Computed values

the reaction CH3CO* + O* → CH2CO* + OH* on Ru(0001) was studied in optB88-vdW//rev-vdW-DF2 (remark: not checked against measurements), where its reaction energy E_rxn, non-interacting separate adsorbates equals 0.60 eV.
the reaction MoOF2* → MoF2* + O* on Mo(111) was studied in r2SCAN+rVV10//rev-vdW-DF2 (remark: this method puts whole depositions too far uphill), where its reaction energy E_rxn, non-interacting separate adsorbates equals 0.18 eV.